Simulation summary

Compound & Case & Method & Remark & Mixing enthalpy ΔH_mix with respect to Ga₂TeSe and Al₂TeSe in the same 2D structure [meV atom⁻¹] \\
\hline
Al1 Ga7 Se4 Te4 & 2D sheet & DFT-PBEsol & doubtful: the cell and its end members may not have kept one structure & -11.02 \\